Calculated properties

Ga$_{5}$AlP$_{6}$ (Pm, #6), neutral gallium self-interstitial (Ga$_{i}$), 24 atoms/cell by PBEsol => largest host-atom relaxation distance 0.178 angstrom
Ge11Si4C (Pm), neutral Ge vacancy (site 7 of 11), 32-atom cell, from the pure elements by rev-vdW-DF2 (remark: doubtful: it includes the strain energy of another functional's geometry) => defect formation energy 2.28 eV
4H-SiC, antimony at the silicon position (SbSi) (site 1 of 2), 1 in every 16 substituted by r2SCAN => substitution energy 5.19 eV
ordered Cd$_{0.5}$Zn$_{0.5}$Te (Cm, #8) by r2SCAN => V/N 31.7 Å³/atom
WMoS$_{2}$Se$_{2}$ (Cm, #8), neutral sulfur on the tungsten site (SW), 36-atom supercell, elemental reference states by r²SCAN+D3(BJ) => defect formation energy 6.33 eV
PdAuSn$_{2}$ (P-3m1, #164), (10-10) slab, film thickness 11.0 Å by SevenNet-l3i5 (machine-learned potential) => surface energy σ 0.48 J m-2
Mo$_{3}$Ag (P2/m, #10), neutral silver on the molybdenum site (AgMo) (14-fold site), in the molybdenum-rich limit, using a cell of 24 atoms by PBEsol => defect formation energy -0.57 eV
SnGeSi (Ima2), (100) surface, 4.1 Å film, hydrogen-capped by RPBE => E$_{vac}$ − E$_{VBM}$ 4.86 eV
CdMgZn$_{2}$S$_{4}$ (P3m1, #156), neutral magnesium on the sulfur site (MgS) (next to 1 Mg and 3 Zn), 32 atoms/cell by PBEsol => average displacement of first-nearest-neighbor atoms away from the defect site -0.220 angstrom, largest host-atom relaxation distance 0.678 angstrom
Si3CSn2 (Imm2) by vdW-DF-cx => mean density of states in a window of roughly ±0.4 eV centred on E$_{F}$ 0.180 states/eV per atom
TiMo (Cmmm, #65), neutral vacant titanium site (VTi), 32 atoms/cell by r²SCAN+D3(BJ)-ATM => mean density of states in a window of roughly ±0.4 eV centred on E$_{F}$ 1.029 states/eV per atom
BaTlSiH (P3m1, #156), (11-20) slab, film thickness 4.5 Å by LDA => calculated direct band gap 0.392 eV
MgCuAs (P4/nmm, #129), carbon at the arsenic position (CAs), 1 in every 8 substituted by PBEsol => a 3.880 angstrom, c-axis lattice parameter 6.208 angstrom, mean dopant–neighbour distance over the 9 closest atoms 2.426 angstrom, lattice volume change on a per-atom basis -4.216 %
rhombohedral BiI$_{3}$, atomically thin sheet, 4-layer slab by PBE+D3(BJ) => electron affinity (EA) 3.95 eV
Al$_{2}$GeSiO$_{7}$ (Cm, #8), fluorine at the oxygen position (FO) (site 5 of 5), F doping level: 7.14% by HSE06@PBE (remark: doubtful: differences from other cells or methods may come from unequal k-meshes, smearings or other settings) => largest local spin magnetic moment μ$_{spin}$ 0.238 Bohr magnetons
HfNbZr$_{2}$O$_{8}$ (Fmm2, #42), neutral niobium on the zirconium site (NbZr), 24-atom supercell, elemental reference states by PBE (remark: doubtful: it includes the strain energy of another functional's geometry) => defect formation energy 3.32 eV
YInGaAlN$_{4}$ (Cm, #8) by PBE+SOC => hole effective mass (harmonic mean over directions) 1.686 m_0
alpha-PtO2 (P-3m1), sheet, 4 layers by rev-vdW-DF2 => hole effective mass (harmonic mean over directions) 1.911 m_0
Ti$_{2}$MoIrSi$_{4}$ (Pm, #6), neutral iridium on the molybdenum site (IrMo), 32 atoms/cell by LDA (remark: doubtful: the average over energy may be far from the value at the Fermi level itself, and can even change the other way) => mean density of states in a window of roughly ±0.4 eV centred on E$_{F}$ 0.576 states/eV per atom
MnPdNi$_{6}$ (P4/mmm, #123), zinc at the nickel position (ZnNi) (next to 4 Mn and 8 Ni), Zn doping level: 8.33% by PBEsol => mean density of states in a window of roughly ±0.4 eV centred on E$_{F}$ 1.343 states/eV per atom, spin polarization around the Fermi energy -23.73 %, net μ$_{spin}$ per cell 12.05 Bohr magnetons, largest local spin magnetic moment μ$_{spin}$ 3.025 Bohr magnetons
InBP$_{2}$ (R3m, #160), (11-20) slab, film thickness 3.6 Å by r²SCAN+rVV10 => electron affinity (EA) 4.12 eV
D022 VAl$_{3}$ (I4/mmm, #139), silicon at the aluminum position (Si$_{Al}$) (site 1 of 2), 1 in every 27 substituted by r2SCAN => mean density of states in a window of roughly ±0.4 eV centred on E$_{F}$ 0.214 states/eV per atom
MnP-type NiSi (Pnma), (110) surface, 8.4 Å film by vdW-DF2 => E$_{vac}$ − E$_{F}$ 4.62 eV; vs experimental value: NiSi (Pnma): work function = 4.82 eV
zinc-blende GaN (F-43m), (110) surface, 9.5 Å film by PBE0@PBE => E$_{vac}$ − E$_{VBM}$ 7.05 eV; vs experimental value: GaN (P63mc): ionisation energy = 7.5 eV (p-type; sum of electron affinity and band gap)
Sr$_{3}$Ti$_{2}$RuO$_{9}$ (P-3m1, #164) by optB88-vdW => mean density of states in a window of roughly ±0.4 eV centred on E$_{F}$ 0.219 states/eV per atom, spin polarization around the Fermi energy -48.47 %, largest local spin magnetic moment μ$_{spin}$ 1.272 Bohr magnetons
YSc$_{2}$InN$_{4}$ (I4/mmm, #139), (100) slab, film thickness 4.6 Å by LDA (remark: doubtful: it includes the strain energy of another functional's geometry) => surface energy σ 1.18 J m-2
Co$_{2}$NiSi$_{6}$ (P-3m1, #164) by LDA => V/N 12.4 Å³/atom
BaAgAs (P6$_{3}$/mmc, #194), (11-20) slab, film thickness 6.8 Å by HSE06+D3(BJ) => electron affinity (EA) 3.40 eV
ordered PbTe$_{0.5}$S$_{0.5}$ (R-3m, #166) by PET-MAD-S 1.6 (machine-learned potential) => V/N 30.8 Å³/atom
NbW2Mo3C6 (P3m1), B substituting for C (site 2 of 6), 5.56% B by r2SCAN => a 2.939 angstrom, c-axis lattice parameter 17.08 angstrom, mean dopant–neighbour distance over the 6 closest atoms 2.247 angstrom, lattice volume change on a per-atom basis 0.514 %
SnBi (I-4m2, #119), (100) slab, film thickness 12.4 Å by PBEsol => mean density of states in a window of roughly ±0.2 eV centred on E$_{F}$ 0.506 states/eV per atom
Hf2GeSiO8 (I-4) by HSE06@PBE => calculated energy gap 6.24 eV